{"formula": "monoclinic CoNiCuSn", "sg": "Pm, #6", "case": "superlattice with 2/2 periodicity", "xc": "SOGGA", "remark": "doubtful: it includes the strain energy of another functional's geometry", "ΔEf [eV/atom]": -0.09}
{"formula": "hexagonal YSiGe", "sg": "P6/mmm, #191", "case": "superlattice with 4/4 periodicity", "xc": "HSE06", "ΔEf [eV/atom]": -0.50}